Task: estimate the WC result for the (010) face of Pb3Se2Te [C2/m, no. 12] (slab thickness = 20.2 Å).
Answer: ionization energy 4.66 eV

Q: What does DFT-PBE give for Si6CGe5 [P3m1, no. 156]?
A: The average DOS within approximately ±0.4 eV of the Fermi level is 0.081 states/eV per atom.

Q: What does PBE+D3(BJ) give for ordered Ga0.5Al0.5P [R3m, no. 160] (remark: doubtful: it includes the strain energy of another functional's geometry)?
A: The formation energy per atom is -0.50 eV/atom.

Task: estimate the DFT-PBEsol result for a neutral vacant Sn site in wurtzite SnC [P63mc, no. 186] (calculated in a cell of 36 atoms) (remark: doubtful: the moment doesn't fit the electron count, so bands are partly filled on this k-mesh).
Answer: M_tot per cell 1.103 μ_B and largest local magnetic moment (spin contribution) 0.315 μ_B

Task: estimate the DFT (r2SCAN) result for the (001) face of Ru3Ga4 [C2/m, no. 12] (slab thickness = 4.8 Å) (remark: doubtful: it includes the strain energy of another functional's geometry).
Answer: γ_surf 1.49 J/m²

Task: estimate the PET-MAD-S 1.6+D3(BJ) (machine-learned potential) result for InGaSSe [R3m, no. 160].
Answer: lowest zone-center optical phonon frequency (negative if imaginary) 50.44 cm⁻¹

Q: What does DFT (LDA) give for an isolated sheet of SnSb2Te4 [R-3m, no. 166] (2L)?
A: The ionization energy is 4.98 eV.

Q: What does DFT-PBEsol give for a neutral Zn-on-Mg antisite in MgZnO2 [Pmn21] (under +2% of biaxial strain in the (001) plane ({0001} on the underlying hexagonal axes), 32-atom cell)?
A: The average outward displacement of the defect's nearest neighbors is 0.009 Å and the largest host-atom relaxation distance is 0.036 Å.

Task: estimate the RPBE result for BeTiCTe [R3m].
Answer: average DOS within approximately ±0.4 eV of the Fermi level 0.591 states/eV per atom

Q: What does AM05 give for a neutral O vacancy (next to 2 Zr) in Ba2ZrSnO6 [P4/mmm] (30-atom cell) (remark: doubtful: the moment doesn't fit the electron count, so bands are partly filled on this k-mesh)?
A: The M_tot per cell is 0.634 μ_B and the largest local magnetic moment (spin contribution) is 0.158 μ_B.

Task: estimate the DFT-PBEsol result for the (010) face of AlTaO4 [Pbcn, no. 60] (slab thickness = 5.6 Å).
Answer: electron affinity 3.10 eV

Q: What does DFT (LDA) give for Nb2W2Se7Te [Cm] (remark: doubtful)?
A: The average DOS within approximately ±0.4 eV of the Fermi level is 0.470 states/eV per atom.

Task: estimate the DFT-PBEsol result for a neutral vacant Si site (next to 4 Si) in ordered Si0.5Ge0.375Sn0.125 [P3m1, no. 156] (relative to the pure elements, supercell of 32 atoms).
Answer: energy of formation 2.35 eV

Task: estimate the DFT (r2SCAN) result for the (10-10) face of ZrOs2 [P63/mmc, no. 194] (slab thickness = 4.5 Å).
Answer: average distance from each atom to its closest neighbor 2.629 Å, slab thickness d between the centres of the outermost atoms 3.103 Å and minimum nearest-neighbour distance 2.410 Å

Task: estimate the DFT-PBE result for Pb on the Ba site in scheelite-type BaWO4 (1 out of 4).
Answer: a 5.675 Å, c 12.75 Å, mean distance between the dopant and its 8 nearest neighbours 2.734 Å and relative change in mean atomic volume -2.751 %

Task: estimate the DFT-PBEsol result for the (11-20) face of GdLaO3 [P3m1, no. 156] (slab thickness = 7.6 Å).
Answer: average distance from each atom to its closest neighbor 2.230 Å, slab thickness d between the centres of the outermost atoms 5.948 Å and minimum nearest-neighbour distance 2.152 Å